Calculated properties

crystal & symmetry & case & theory & calculated band gap [eV] \\
\hline
monoclinic Co3Pd4Ni3 & Cm, no. 8 & -2.4% uniaxial strain along [100] & LDA & 0.0 \\